Computed values

- Cu5Rh3 (#166): r2SCAN+D3(BJ)-ATM mean density of states in a window of roughly ±0.4 eV centred on E_F 0.871 states/eV per atom
- Ag2SSe2Sn(010) slab (#36), 3.6 Å film: r2SCAN+rVV10 E_surf 0.4 J/m^2
- Fe2IrZr3(110) slab (#123), 6.8 Å film: HISS (remark: doubtful: it includes the strain energy of another functional's geometry) E_surf 1.4 J/m^2
- CuScY, thin (110)-oriented layer, about 12 Å thick (on the ordered crystal's own axes): DFT (PBEsol) mean density of states in a window of roughly ±0.2 eV centred on E_F 1.432 states/eV per atom
- PtAgHg3Cu3 (Pmmm): DFT (PBEsol) theoretical band gap 0.0 eV
- platinum(II) sulfide (PtS) (#131), Ta-for-Pt substitution, 1 in 16: HSE06 hybrid DFT (remark: doubtful: the moment doesn't fit the electron count, so bands are partly filled on this k-mesh) total spin magnetic moment of the cell 2 μB, highest spin magnetic moment among all atomic sites 0.933 μB
- CoMnRhTi(110) slab (#216), 8.4 Å film: r2SCAN meta-GGA (remark: doubtful) net magnetization 1.1 μB per atom
- Ge2PtZr2 (#127): optB88-vdW theoretical band gap 0.0 eV